| formula | system | method | remark | log10(k_1/s⁻¹), forward step, T = 200 °C | log10(k_1/s⁻¹), forward step, T = 300 °C | log10(k_1/s⁻¹), forward step, T = 400 °C |
|---|---|---|---|---|---|---|
| reaction (CH3)2NNH2* → N(CH3)2* + NH2* on Mo(110) precovered with 1.7 PhEt per nm² | 1.75 nm² cell, PhEt: ethylbenzene | harmonic transition-state theory on RPBE//rev-vdW-DF2 | the search may have missed a lower arrangement of the layer; may be too fast, as any rise to the separated fragments isn't counted; the reactant is unbound in this method, so this means little | 9.1 | 9.9 | 10.5 |